DFT results

DFT-HSE06 predicts that Li4OBr2 (I4/mmm) (+0.75% uniaxial strain along [110]) (remark: without LO-TO splitting) has a highest-frequency Γ mode without LO–TO splitting of 536 cm^-1.